{"compound": "HfTiAg2", "space_group": "P21/m", "system": "2 + 2 superlattice", "method": "PBEsol+DMFT", "highest long-lived on-site d-electron moment in the paramagnetic (PM) phase [Bohr magnetons]": 0.081, "largest instantaneous d-shell magnetic moment [Bohr magnetons]": 1.655, "quasiparticle mass enhancement": 1.073}
{"compound": "monoclinic Ca2LaScCu2Se6", "space_group": "Pm", "system": "1/1 superlattice", "method": "DFT-LDA", "remark": "doubtful: it includes the strain energy of another functional's geometry", "ΔH_f [eV per atom]": -1.46}
{"compound": "orthorhombic TiV2MoN2 (titanium vanadium molybdenum nitride)", "space_group": "Imm2", "method": "PET-OMAD-S (machine-learned potential)", "ΔH_f [eV per atom]": -0.99}
{"compound": "Sb2SSe2", "system": "isolated sheet", "method": "rev-vdW-DF2", "IP [eV]": 5.66}
{"compound": "orthorhombic Ce2NiZn3 intermetallic", "space_group": "Pmm2", "method": "DFT (PBEsol)", "density of states within about 0.4 eV of the Fermi energy [states/eV per atom]": 2.339, "spin polarization around the Fermi energy [%]": 13.73, "largest atomic spin magnetic moment [Bohr magnetons]": 0.295}
{"compound": "TaTi", "space_group": "P4/nmm", "system": "2 + 2 superlattice", "method": "DFT-LDA", "density of states within about 0.4 eV of the Fermi energy [states/eV per atom]": 1.626}
{"compound": "cubic Ti2FeIr intermetallic", "space_group": "Fm-3m", "method": "r2SCAN meta-GGA", "computed band-gap energy [eV]": 0.00}
{"compound": "GaAlSeS", "system": "isolated sheet, two monolayers stacked with a 180° twist, selenium above sulfur", "method": "HSE06+D3", "unit-cell edge length a [Å]": 3.663, "nearest-neighbor distance averaged over all atoms [Å]": 2.385, "separation of the outermost nuclei along the surface normal [Å]": 13.30, "center-to-center interlayer distance [Å]": 8.613}
{"compound": "tetragonal HfTiIr2 intermetallic", "space_group": "P4/mmm", "system": "1/1 superlattice", "method": "WC", "computed band-gap energy [eV]": 0.00}
{"compound": "GaTeSiAs", "system": "isolated sheet, two monolayers stacked with a 180° twist, tellurium above silicon", "method": "HSE12", "remark": "doubtful", "IP [eV]": 5.98}
{"compound": "orthorhombic Ti2Pt3 intermetallic", "space_group": "Cmcm", "method": "EAM (force field)", "average volume per atom [A^3/atom]": 16.0}
{"compound": "tetragonal TaZrInGa intermetallic", "space_group": "P4mm", "method": "rMS-RPBEl", "computed band-gap energy [eV]": 0.00}